First-principles data

According to r2SCAN, a (101)-oriented surface of CoAuSn$_{4}$ (P4/mmm) (14.8-Å-thick slab) has a surface energy per unit area of 0.51 J/m2.
According to LDA, a (100)-oriented surface of ScTa$_{2}$Ru (Immm) (9.5-Å-thick slab) (remark: doubtful: it includes the strain energy of another functional's geometry) has a surface energy per unit area of 2.81 J/m2.